According to CHGNet 0.3.0 (machine-learned potential), RbTe (P-62m) (at 2 GPa) (remark: doubtful) has a volume per atom of 40.6 Å³ per atom.

According to PET-OMat-S (machine-learned potential), NbW5Mo (Fmm2) (-2% biaxial strain in the (010) plane) has a volume per atom of 16.0 Å³ per atom.

According to MACE-MPA-0 (machine-learned potential), MgBe3SeTe3 (No. 38) has a volume per atom of 24.4 Å³ per atom.

At the DFT-r2SCAN level, Ba2Pd2SeS3 (No. 46) shows a volume per atom of 26.6 Å³ per atom.

According to DFT-PBEsol, Ru7Mn3 (No. 156) has a volume per atom of 12.5 Å³ per atom.

According to PET-OMat-S (machine-learned potential), RuNiAl (No. 156) has a volume per atom of 13.3 Å³ per atom.

According to MACE-MPA-0 (machine-learned potential), Rh3Ni7 (C2/m) (+2% biaxial strain in the (100) plane) has a volume per atom of 12.4 Å³ per atom.

According to PET-MAD-S 1.6+D3(BJ) (machine-learned potential), C8H8Cl4 (No. 14) has a volume per atom of 12.2 Å³ per atom.

At the MACE-MPA-0 (machine-learned potential) level, Ag2Zn2AlGaSe6 (P1) (-3% uniaxial strain along [010]) shows a volume per atom of 24.8 Å³ per atom.

According to DFT-r2SCAN, Nb4VRh5 (P4/mmm) has a volume per atom of 15.2 Å³ per atom.

At the r2SCAN-L level, LuGa2Al2 (No. 139) (-1% isotropic strain within the (001) plane) shows a volume per atom of 18.1 Å³ per atom.

At the SevenNet-0 (machine-learned potential) level, ZnAg7 (No. 225) shows a volume per atom of 17.7 Å³ per atom.